First-principles data

| compound | space group | system | functional | remark | result |
|---|---|---|---|---|---|
| orthorhombic Mo2RhPt | No. 65 | - | GGA-PBEsol | - | isotropic aggregate VS 3.473 km s⁻¹; Debye temperature ΘD from the average sound velocity 470.4 K |
| orthorhombic ordered Zn0.75Hg0.25Se | No. 42 | ordered variant in Amm2 | r2SCAN meta-GGA | - | ΔEf -0.7 eV atom⁻¹ |
| trigonal Pb5CdSeTe5 | No. 156 | biaxially strained by -1.6% in the (0001) plane | HSE06 hybrid DFT | - | average electron effective mass 0.20 mₑ |
| orthorhombic NbRuCoAl | No. 47 | - | HSE06 hybrid DFT | - | compression modulus 198 GPa |
| downeyite (selenium(IV) oxide) | - | [100] axis strained uniaxially by -3.6% | GW (G0W0 from r²SCAN) | - | theoretical VBM–CBM gap 5.4 eV |
| Ba6Ni5O15 | R32 | - | AK13 | - | magnetic moment 0.1 μ_B/atom |
| TiFeNiAl | F-43m | - | HSE06 hybrid DFT | doubtful | magnetic moment 0.2 μ_B/atom |
| rhombohedral KBiSn2O6 | No. 146 | - | HSE06 hybrid DFT | - | theoretical direct gap Eg,dir 3.864 eV; Voigt–Reuss–Hill shear modulus 72.68 GPa; E_VRH 184.2 GPa; C11 249.5 GPa; C12 112.5 GPa; C13 68.15 GPa |